First-principles data

cubic Laves phase Al<sub>2</sub>Ca, (111) single crystal, in-plane transport perpendicular to [10-1], fully diffuse surface scattering (p = 0) / r2SCAN + a Boltzmann size-effect model (remark: not checked against measurements; its bulk resistivity comes from a calculation that missed its lab check) / resistivity at 295 K for a film thickness of 5 nm: 16.7 μΩ-cm / resistivity at 295 K for a film thickness of 10 nm: 13.7 μΩ-cm / resistivity at 295 K for a film thickness of 20 nm: 11.9 μΩ-cm
D011 Al<sub>3</sub>Ni, single-crystalline, (001) top surface, I ∥ [100], specularity parameter p = 0 at all surfaces / r2SCAN + a Boltzmann size-effect model (remark: not checked against measurements; its bulk resistivity comes from a calculation that missed its lab check) / resistivity at 295 K for a film thickness of 5 nm: 29.1 μΩ-cm / resistivity at 295 K for a film thickness of 10 nm: 22.1 μΩ-cm / resistivity at 295 K for a film thickness of 20 nm: 18.1 μΩ-cm
Ni1 Sc1 (space group No. 221), orientation-averaged, single crystal, diffuse surface scattering (p = 0) / PBEsol + a Boltzmann size-effect model (remark: not checked against measurements; its bulk resistivity comes from a calculation that missed its lab check) / resistivity at 295 K for a film thickness of 5 nm: 15.3 μΩ-cm / resistivity at 295 K for a film thickness of 10 nm: 11.7 μΩ-cm / resistivity at 295 K for a film thickness of 20 nm: 9.84 μΩ-cm / resistivity at 295 K for a film thickness of 50 nm: 8.78 μΩ-cm
MoP (space group P-6m2), (10-11) top surface, current in that plane and perpendicular to [-12-10], single crystal with fully diffuse surfaces / r2SCAN + a Boltzmann size-effect model (remark: not checked against measurements; its bulk resistivity comes from a calculation that missed its lab check) / resistivity at 295 K for a film thickness of 5 nm: 22.7 μΩ-cm / resistivity at 295 K for a film thickness of 10 nm: 16.6 μΩ-cm / resistivity at 295 K for a film thickness of 20 nm: 13.4 μΩ-cm
NbAu2 (space group P6/mmm), (10-10) top surface, current along [0001], single crystal with fully diffuse surfaces / PBEsol + a Boltzmann size-effect model (remark: not checked against measurements; its bulk resistivity comes from a calculation that missed its lab check; the phonons aren't converged; the lattice has imaginary phonons at 295 K in one or more functionals) / resistivity at 295 K for a film thickness of 5 nm: 12.3 μΩ-cm / resistivity at 295 K for a film thickness of 10 nm: 11.2 μΩ-cm / resistivity at 295 K for a film thickness of 20 nm: 10.4 μΩ-cm
ε1-Cu<sub>3</sub>Ge, (011) top surface, current along [100], single crystal, fully diffuse surfaces, setting with a < b / r2SCAN + a Boltzmann size-effect model (remark: not checked against measurements; its bulk resistivity comes from a calculation that missed its lab check) / resistivity at 295 K for a film thickness of 5 nm: 12.9 μΩ-cm / resistivity at 295 K for a film thickness of 10 nm: 9.63 μΩ-cm / resistivity at 295 K for a film thickness of 20 nm: 7.84 μΩ-cm
Li1 Ni2 Si1 (space group No. 225), (110) single crystal, in-plane transport perpendicular to [1-10], fully diffuse surface scattering (p = 0) / r2SCAN + a Boltzmann size-effect model (remark: not checked against measurements; its bulk resistivity comes from a calculation that missed its lab check) / resistivity at 295 K for a film thickness of 5 nm: 12.5 μΩ-cm / resistivity at 295 K for a film thickness of 10 nm: 9.78 μΩ-cm / resistivity at 295 K for a film thickness of 20 nm: 8.16 μΩ-cm
Al1 B1 W1 (space group No. 63), (100) single crystal, in-plane transport perpendicular to [001], fully diffuse surface scattering (p = 0) / r2SCAN + a Boltzmann size-effect model (remark: not checked against measurements; its bulk resistivity comes from a calculation that missed its lab check) / resistivity at 295 K for a film thickness of 5 nm: 135 μΩ-cm / resistivity at 295 K for a film thickness of 10 nm: 97.9 μΩ-cm / resistivity at 295 K for a film thickness of 20 nm: 77.2 μΩ-cm
C14 ScOs<sub>2</sub>, orientation-averaged, single crystal, diffuse surface scattering (p = 0) / r2SCAN + a Boltzmann size-effect model (remark: not checked against measurements; its bulk resistivity comes from a calculation that missed its lab check; the mean free path is too short for Boltzmann transport to be reliable) / resistivity at 295 K for a film thickness of 5 nm: 95.9 μΩ-cm / resistivity at 295 K for a film thickness of 10 nm: 88.3 μΩ-cm / resistivity at 295 K for a film thickness of 20 nm: 84.8 μΩ-cm / resistivity at 295 K for a film thickness of 50 nm: 82.8 μΩ-cm
cubic YSn<sub>3</sub>, orientation-averaged, single crystal, diffuse surface scattering (p = 0) / RPBE + a Boltzmann size-effect model (remark: not checked against measurements; its bulk resistivity comes from a calculation that missed its lab check; the phonons aren't converged) / resistivity at 295 K for a film thickness of 5 nm: 35.4 μΩ-cm / resistivity at 295 K for a film thickness of 10 nm: 30.5 μΩ-cm / resistivity at 295 K for a film thickness of 20 nm: 28.2 μΩ-cm / resistivity at 295 K for a film thickness of 50 nm: 26.8 μΩ-cm
CrB-type CaSi (space group Cmcm), (111) top surface, current along [1-10], single crystal with fully diffuse surfaces / r2SCAN + a Boltzmann size-effect model (remark: not checked against measurements; its bulk resistivity comes from a calculation that missed its lab check) / resistivity at 295 K for a film thickness of 5 nm: 121 μΩ-cm / resistivity at 295 K for a film thickness of 10 nm: 92.1 μΩ-cm / resistivity at 295 K for a film thickness of 20 nm: 76.3 μΩ-cm
CaCu5-type LaCu<sub>5</sub>, (10-10) single crystal, in-plane transport perpendicular to [0001], fully diffuse surface scattering (p = 0) / r2SCAN + a Boltzmann size-effect model (remark: not checked against measurements; its bulk resistivity comes from a calculation that missed its lab check; the phonons aren't converged) / resistivity at 295 K for a film thickness of 5 nm: 46.0 μΩ-cm / resistivity at 295 K for a film thickness of 10 nm: 40.0 μΩ-cm / resistivity at 295 K for a film thickness of 20 nm: 36.7 μΩ-cm
Nb1 Rh3 (space group No. 221), (110) single crystal, in-plane transport perpendicular to [001], fully diffuse surface scattering (p = 0) / r2SCAN + a Boltzmann size-effect model (remark: not checked against measurements; its bulk resistivity comes from a calculation that missed its lab check) / resistivity at 295 K for a film thickness of 5 nm: 16.9 μΩ-cm / resistivity at 295 K for a film thickness of 10 nm: 13.2 μΩ-cm / resistivity at 295 K for a film thickness of 20 nm: 11.0 μΩ-cm
bcc Ta, (111) single crystal, in-plane transport perpendicular to [10-1], fully diffuse surface scattering (p = 0) / r2SCAN + a Boltzmann size-effect model / resistivity at 295 K for a film thickness of 5 nm: 17.9 μΩ-cm / resistivity at 295 K for a film thickness of 10 nm: 15.8 μΩ-cm / resistivity at 295 K for a film thickness of 20 nm: 14.8 μΩ-cm
B1 Ni2 (space group No. 140), single-crystalline, (001) top surface, I ∥ [100], specularity parameter p = 0 at all surfaces / r2SCAN + a Boltzmann size-effect model (remark: not checked against measurements; its bulk resistivity comes from a calculation that missed its lab check) / resistivity at 295 K for a film thickness of 5 nm: 15.9 μΩ-cm / resistivity at 295 K for a film thickness of 10 nm: 13.2 μΩ-cm / resistivity at 295 K for a film thickness of 20 nm: 11.4 μΩ-cm
Nb1 Pd2 (space group No. 71), (011) single crystal, in-plane transport perpendicular to [100], fully diffuse surface scattering (p = 0) / r2SCAN + a Boltzmann size-effect model (remark: not checked against measurements; its bulk resistivity comes from a calculation that missed its lab check) / resistivity at 295 K for a film thickness of 5 nm: 36.5 μΩ-cm / resistivity at 295 K for a film thickness of 10 nm: 27.8 μΩ-cm / resistivity at 295 K for a film thickness of 20 nm: 23.1 μΩ-cm
Pd1 Sc1 (space group No. 221), single-crystalline, (110) top surface, I ∥ [001], specularity parameter p = 0 at all surfaces / r2SCAN + a Boltzmann size-effect model (remark: not checked against measurements; its bulk resistivity comes from a calculation that missed its lab check) / resistivity at 295 K for a film thickness of 5 nm: 15.5 μΩ-cm / resistivity at 295 K for a film thickness of 10 nm: 12.9 μΩ-cm / resistivity at 295 K for a film thickness of 20 nm: 11.5 μΩ-cm
ZrCo2Si2 (space group I4/mmm), (111) top surface, current in that plane and perpendicular to [1-10], single crystal with fully diffuse surfaces / r2SCAN + a Boltzmann size-effect model (remark: not checked against measurements; its bulk resistivity comes from a calculation that missed its lab check) / resistivity at 295 K for a film thickness of 5 nm: 15.6 μΩ-cm / resistivity at 295 K for a film thickness of 10 nm: 11.9 μΩ-cm / resistivity at 295 K for a film thickness of 20 nm: 10.0 μΩ-cm
fully lithiated graphite (LiC<sub>6</sub>), orientation-averaged, single crystal, diffuse surface scattering (p = 0) / RPBE + a Boltzmann size-effect model (remark: not checked against measurements; its bulk resistivity comes from a calculation that missed its lab check) / resistivity at 295 K for a film thickness of 5 nm: 39.7 μΩ-cm / resistivity at 295 K for a film thickness of 10 nm: 27.0 μΩ-cm / resistivity at 295 K for a film thickness of 20 nm: 19.6 μΩ-cm / resistivity at 295 K for a film thickness of 50 nm: 14.6 μΩ-cm
Ca1 N1 Ni1 (space group No. 131), orientation-averaged, single crystal, diffuse surface scattering (p = 0) / RPBE + a Boltzmann size-effect model (remark: not checked against measurements; its bulk resistivity comes from a calculation that missed its lab check) / resistivity at 295 K for a film thickness of 5 nm: 216 μΩ-cm / resistivity at 295 K for a film thickness of 10 nm: 136 μΩ-cm / resistivity at 295 K for a film thickness of 20 nm: 91.6 μΩ-cm / resistivity at 295 K for a film thickness of 50 nm: 62.2 μΩ-cm
Ag2 Si2 Sr1 (space group No. 139), orientation-averaged, single crystal, diffuse surface scattering (p = 0) / r2SCAN + spin-orbit coupling + a Boltzmann size-effect model (remark: not checked against measurements; its bulk resistivity comes from a calculation that missed its lab check) / resistivity at 295 K for a film thickness of 5 nm: 24.8 μΩ-cm / resistivity at 295 K for a film thickness of 10 nm: 18.0 μΩ-cm / resistivity at 295 K for a film thickness of 20 nm: 14.2 μΩ-cm / resistivity at 295 K for a film thickness of 50 nm: 11.8 μΩ-cm
CaZn5 (space group P6/mmm), (10-11) top surface, current in that plane and perpendicular to [-12-10], single crystal with fully diffuse surfaces / r2SCAN + a Boltzmann size-effect model (remark: not checked against measurements; its bulk resistivity comes from a calculation that missed its lab check) / resistivity at 295 K for a film thickness of 5 nm: 33.5 μΩ-cm / resistivity at 295 K for a film thickness of 10 nm: 22.4 μΩ-cm / resistivity at 295 K for a film thickness of 20 nm: 16.8 μΩ-cm
B20 PdAl, single-crystalline, (111) top surface, I ∥ [10-1], specularity parameter p = 0 at all surfaces / r2SCAN + a Boltzmann size-effect model (remark: not checked against measurements; its bulk resistivity comes from a calculation that missed its lab check; leaves out conduction by topological surface states) / resistivity at 295 K for a film thickness of 5 nm: 32.2 μΩ-cm / resistivity at 295 K for a film thickness of 10 nm: 22.8 μΩ-cm / resistivity at 295 K for a film thickness of 20 nm: 17.7 μΩ-cm
La1 Ni2 Si1 (space group No. 166), single-crystalline, (10-10) top surface, I ∥ [-12-10], specularity parameter p = 0 at all surfaces / r2SCAN + a Boltzmann size-effect model (remark: not checked against measurements; its bulk resistivity comes from a calculation that missed its lab check) / resistivity at 295 K for a film thickness of 5 nm: 23.6 μΩ-cm / resistivity at 295 K for a film thickness of 10 nm: 17.8 μΩ-cm / resistivity at 295 K for a film thickness of 20 nm: 14.8 μΩ-cm
Cu2As (space group P4/nmm), (001) top surface, current along [100], single crystal with fully diffuse surfaces / r2SCAN + a Boltzmann size-effect model (remark: not checked against measurements; its bulk resistivity comes from a calculation that missed its lab check) / resistivity at 295 K for a film thickness of 5 nm: 18.8 μΩ-cm / resistivity at 295 K for a film thickness of 10 nm: 15.6 μΩ-cm / resistivity at 295 K for a film thickness of 20 nm: 13.8 μΩ-cm
In (space group I4/mmm), (111) top surface, current in that plane and perpendicular to [1-10], single crystal with fully diffuse surfaces / r2SCAN + a Boltzmann size-effect model / resistivity at 295 K for a film thickness of 5 nm: 17.2 μΩ-cm / resistivity at 295 K for a film thickness of 10 nm: 13.5 μΩ-cm / resistivity at 295 K for a film thickness of 20 nm: 11.7 μΩ-cm
Pt2CuIn (space group P4/mmm), (110) top surface, current in that plane and perpendicular to [001], single crystal with fully diffuse surfaces / r2SCAN + a Boltzmann size-effect model (remark: not checked against measurements; its bulk resistivity comes from a calculation that missed its lab check) / resistivity at 295 K for a film thickness of 5 nm: 24.9 μΩ-cm / resistivity at 295 K for a film thickness of 10 nm: 17.5 μΩ-cm / resistivity at 295 K for a film thickness of 20 nm: 13.3 μΩ-cm
B2 Ir3 Lu1 (space group No. 191), single-crystalline, (10-10) top surface, I ∥ [0001], specularity parameter p = 0 at all surfaces / RPBE + a Boltzmann size-effect model (remark: not checked against measurements; its bulk resistivity comes from a calculation that missed its lab check; the phonons aren't converged; the lattice has imaginary phonons at 295 K in one or more functionals) / resistivity at 295 K for a film thickness of 5 nm: 32.3 μΩ-cm / resistivity at 295 K for a film thickness of 10 nm: 30.4 μΩ-cm / resistivity at 295 K for a film thickness of 20 nm: 29.5 μΩ-cm
In2 Li1 Rh1 (space group No. 225), single-crystalline, (110) top surface, I ∥ [1-10], specularity parameter p = 0 at all surfaces / r2SCAN + a Boltzmann size-effect model (remark: not checked against measurements; its bulk resistivity comes from a calculation that missed its lab check) / resistivity at 295 K for a film thickness of 5 nm: 14.6 μΩ-cm / resistivity at 295 K for a film thickness of 10 nm: 11.8 μΩ-cm / resistivity at 295 K for a film thickness of 20 nm: 10.2 μΩ-cm
Y2Rh3Ge (space group R-3m), averaged over orientations, single crystal with fully diffuse surfaces / PBEsol + a Boltzmann size-effect model (remark: not checked against measurements; its bulk resistivity comes from a calculation that missed its lab check) / resistivity at 295 K for a film thickness of 5 nm: 48.3 μΩ-cm / resistivity at 295 K for a film thickness of 10 nm: 39.6 μΩ-cm / resistivity at 295 K for a film thickness of 20 nm: 35.1 μΩ-cm / resistivity at 295 K for a film thickness of 50 nm: 32.7 μΩ-cm
B1 Ta1 (space group No. 63), (001) single crystal, in-plane transport perpendicular to [100], fully diffuse surface scattering (p = 0) / r2SCAN + a Boltzmann size-effect model (remark: not checked against measurements; its bulk resistivity comes from a calculation that missed its lab check) / resistivity at 295 K for a film thickness of 5 nm: 20.3 μΩ-cm / resistivity at 295 K for a film thickness of 10 nm: 14.6 μΩ-cm / resistivity at 295 K for a film thickness of 20 nm: 11.3 μΩ-cm
blue gold (AuIn<sub>2</sub>), orientation-averaged, single crystal, diffuse surface scattering (p = 0) / r2SCAN + a Boltzmann size-effect model (remark: not checked against measurements; its bulk resistivity comes from a calculation that missed its lab check) / resistivity at 295 K for a film thickness of 5 nm: 18.1 μΩ-cm / resistivity at 295 K for a film thickness of 10 nm: 13.1 μΩ-cm / resistivity at 295 K for a film thickness of 20 nm: 10.4 μΩ-cm / resistivity at 295 K for a film thickness of 50 nm: 8.71 μΩ-cm